DFT results

With r2SCAN+rVV10, we obtain for MgSnGe2N4 in Cm a calculated band gap of 1.17 eV.

Calculations on YInGa2O6 in R3 with LDA yield a cell volume per atom of 11.3 A^3/atom.

Calculations on a sheet of WSe2 with GGA-PBE yield an ionization potential (IP) of 5.05 eV.

Calculations on Ta4NbC5 in R-3m (uniaxially strained by -1% along [0001]) with GGA-PBE yield a DOS within ~0.2 eV of EF of 0.355 states/eV per atom, an E_strain of 1.550 meV atom⁻¹ and a σ_uniaxial (tensile > 0) of -4.427 GPa.

Calculations on Ti2NbCo2Al3 in Pmm2 with GGA-PBE yield a longest Nb bond length in the first coordination shell of 2.857 angstrom.

With GGA-PBE, we obtain for RuCo5 in P-3m1 a unit-cell edge length a of 2.567 angstrom, a length of lattice vector c of 24.18 angstrom, a mass density of 9.526 g/cc, a mean nearest-neighbor separation of 2.484 angstrom, a shortest Ru nearest-neighbour distance of 2.567 angstrom and a longest Ru bond length in the first coordination shell of 2.637 angstrom.

With GGA-PBEsol, we obtain for a sheet of InP (remark: doubtful) a density of states at the Fermi energy of 0.168 states/eV per atom.

With LDA, we obtain for Zn2BiBr in R3m a ΔEf of -0.03 eV/atom.